DFT results

r²SCAN gives an oxygen interstitial in tantalum hemicarbide (Ta₂C) (No. 164) (most stable position, O coordination: 4 Ta) a shortest O-Ta interatomic distance of 1.93 angstrom and a separation of the oxygen atom from the closest ideal O-neighboring tantalum lattice site of 1.78 angstrom.